A N–Nb defect pair (N_Se–Nb_W) in 2H-tungsten diselenide was studied in HSE06 hybrid DFT, where its binding energy of the complex (energy released on pairing) for N_Se (q = 0) + Nb_W (q = -1) + h⁺ -> (N_Se-Nb_W) (q = 0) equals 0.35 eV, its binding energy of the complex (energy released on pairing) for N_Se (q = 0) + Nb_W (q = -1) -> (N_Se-Nb_W) (q = -1) equals -0.01 eV and its binding energy of the complex (energy released on pairing) for N_Se (q = -1) + Nb_W (q = -1) -> (N_Se-Nb_W) (q = -2) equals -0.50 eV. Within r2SCAN meta-GGA, Al on Ga's site next to N on O's site in β-Ga2O3 in C2/m (remark: Al_Ga–N_O(+3) has rearranged away from the named sites) is found to have a binding energy of the complex (energy released on pairing) for Al_Ga (q = 0) + N_O (q = +3) -> (Al_Ga-N_O) (q = +3) of -0.15 eV. A Sb–Sn defect pair (Sb_Si–Sn_Ge) in zinc-blende SiGe in F4̄3m (alloy in an ordered configuration) was studied in r2SCAN meta-GGA (remark: Sn_Ge(0) can rearrange into a lower defect), where its binding energy of the complex (energy released on pairing) for Sb_Si (q = +1) + Sn_Ge (q = 0) -> (Sb_Si-Sn_Ge) (q = +1) equals 0.01 eV. Within HSE06 hybrid DFT, a Ba–N defect pair (Ba_Hf–N_O) in monoclinic hafnium oxide in P2₁/c (remark: Ba_Hf–N_O(+4) may not be converged; the host may rearrange around Ba_Hf–N_O(+4); the host may rearrange around Ba_Hf(0)) is found to have a binding energy of the complex (energy released on pairing) for Ba_Hf (q = 0) + N_O (q = +4) -> (Ba_Hf-N_O) (q = +4) of 2.05 eV. A Si–vacancy defect pair (Si_In–V_In) in zinc-blende indium phosphide in F4̄3m was studied in r2SCAN meta-GGA (remark: Si_In–v_In can rearrange into a lower defect; v_In can rearrange into a lower defect), where its binding energy of the complex (energy released on pairing) for Si_In (q = +1) + V_In (q = -1) -> (Si_In-V_In) (q = 0) equals 0.53 eV, its binding energy of the complex (energy released on pairing) for Si_In (q = +1) + V_In (q = -2) -> (Si_In-V_In) (q = -1) equals 0.71 eV and its binding energy of the complex (energy released on pairing) for Si_In (q = +1) + V_In (q = -3) -> (Si_In-V_In) (q = -2) equals 0.91 eV. Within r2SCAN meta-GGA, O on As's site next to O on As's site in zinc-blende AlAs in F-43m (remark: the host may rearrange around O_As–O_As(0)) is found to have a binding energy of the complex (energy released on pairing) for O_As (q = 0) + O_As (q = 0) -> (O_As-O_As) (q = 0) of 1.58 eV. Within r2SCAN meta-GGA, Zn on Ga's site next to a vacancy of Ga in InGaZnO4 in P2/m (an ordered alloy) (remark: the host may rearrange around Zn_Ga–v_Ga(-1); the host may rearrange around v_Ga(0); v_Ga can rearrange into a lower defect) is found to have a binding energy of the complex (energy released on pairing) for Zn_Ga (q = -1) + V_Ga (q = 0) -> (Zn_Ga-V_Ga) (q = -1) of 0.26 eV. Within HSE06 hybrid DFT, a P–vacancy defect pair (P_Te–V_Zn) in zinc telluride in F4̄3m (remark: P_Te–v_Zn can rearrange into a lower defect) is found to have a binding energy of the complex (energy released on pairing) for Fermi level in the middle of the gap of -0.85 eV, a binding energy of the complex (energy released on pairing) for Fermi level at the conduction band minimum of -1.39 eV and a binding energy of the complex (energy released on pairing) for neutral pair from neutral constituents of 0.38 eV. An Y–vacancy defect pair (Y_La–V_La) in hexagonal lanthanum oxide was studied in r2SCAN meta-GGA (remark: the host may rearrange around Y_La–v_La(-1); the host may rearrange around v_La(-1)), where its binding energy of the complex (energy released on pairing) for Y_La (q = 0) + V_La (q = -1) -> (Y_La-V_La) (q = -1) equals 0.39 eV. A F–F defect pair (F_O–Fᵢ) in alpha-quartz silica in P3₂21 was studied in HSE06 hybrid DFT (remark: F_i can rearrange into a lower defect), where its binding energy of the complex (energy released on pairing) for F_O (q = +1) + Fᵢ (q = -1) -> (F_O-Fᵢ) (q = 0) equals 3.17 eV and its binding energy of the complex (energy released on pairing) for F_O (q = -1) + Fᵢ (q = -1) -> (F_O-Fᵢ) (q = -2) equals -0.61 eV. Within HSE06 hybrid DFT, C on Si's site next to O on C's site in 3C-SiC in F-43m is found to have a binding energy of the complex (energy released on pairing) for C_Si (q = 0) + O_C (q = +2) -> (C_Si-O_C) (q = +2) of 1.49 eV and a binding energy of the complex (energy released on pairing) for C_Si (q = 0) + O_C (q = +1) -> (C_Si-O_C) (q = +1) of 2.07 eV. A Si–Ti defect pair (Si_Al–Ti_Al) in alpha-alumina was studied in PBE0, where its binding energy of the complex (energy released on pairing) for Si_Al (q = +1) + Ti_Al (q = +1) -> (Si_Al-Ti_Al) (q = +2) equals -0.36 eV, its binding energy of the complex (energy released on pairing) for Si_Al (q = +1) + Ti_Al (q = 0) -> (Si_Al-Ti_Al) (q = +1) equals 0.12 eV, its binding energy of the complex (energy released on pairing) for Si_Al (q = +1) + Ti_Al (q = -1) -> (Si_Al-Ti_Al) (q = 0) equals 0.56 eV and its binding energy of the complex (energy released on pairing) for Si_Al (q = -1) + Ti_Al (q = -1) -> (Si_Al-Ti_Al) (q = -2) equals 0.22 eV. Be on B's site next to C on N's site in BN in F-43m was studied in r2SCAN meta-GGA, where its binding energy of the complex (energy released on pairing) for Be_B (q = -1) + C_N (q = +1) -> (Be_B-C_N) (q = 0) equals 1.31 eV, its binding energy of the complex (energy released on pairing) for Be_B (q = -1) + C_N (q = 0) -> (Be_B-C_N) (q = -1) equals 0.29 eV and its binding energy of the complex (energy released on pairing) for Be_B (q = -1) + C_N (q = -1) -> (Be_B-C_N) (q = -2) equals -1.85 eV. A Be–Si defect pair (Be_Al–Si_Al) in wurtzite aluminum nitride in P6₃mc was studied in HSE06 hybrid DFT, where its binding energy of the complex (energy released on pairing) for Be_Al (q = 0) + Si_Al (q = +1) -> (Be_Al-Si_Al) (q = +1) equals 0.08 eV and its binding energy of the complex (energy released on pairing) for Be_Al (q = -1) + Si_Al (q = +1) -> (Be_Al-Si_Al) (q = 0) equals 0.63 eV. An O–O defect pair (Oᵢ–Oᵢ) in beta-silicon nitride was studied in HSE06 hybrid DFT (remark: O_i–O_i can rearrange into a lower defect), where its binding energy of the complex (energy released on pairing) for Oᵢ (q = 0) + Oᵢ (q = 0) -> (Oᵢ-Oᵢ) (q = 0) equals 1.26 eV and its binding energy of the complex (energy released on pairing) for Oᵢ (q = -1) + Oᵢ (q = 0) -> (Oᵢ-Oᵢ) (q = -1) equals 1.83 eV. Ca on Ga's site next to interstitial Ga in wurtzite GaN in P63mc was studied in HSE06 hybrid DFT, where its binding energy of the complex (energy released on pairing) for Ca_Ga (q = -1) + Gaᵢ (q = +3) -> (Ca_Ga-Gaᵢ) (q = +2) equals 3.09 eV and its binding energy of the complex (energy released on pairing) for Ca_Ga (q = -1) + Gaᵢ (q = +1) -> (Ca_Ga-Gaᵢ) (q = 0) equals 1.00 eV.